DFT results

When Lu2Br5 (space group P2_1/m) is calculated with r²SCAN+D3(BJ), the shortest distance from Lu to its first shell of neighbours is 2.755 Å and the longest distance from Lu to its first shell of neighbours is 3.075 Å.

When Lu2ScAlO6 (space group C2/m) is calculated with r2SCAN, the shortest distance from Lu to its first shell of neighbours is 2.166 Å and the longest distance from Lu to its first shell of neighbours is 2.261 Å.

We ran PBEsol on LuAu3As2 (space group C2/m) and found that its shortest distance from Lu to its first shell of neighbours is 2.817 Å and its longest distance from Lu to its first shell of neighbours is 3.468 Å.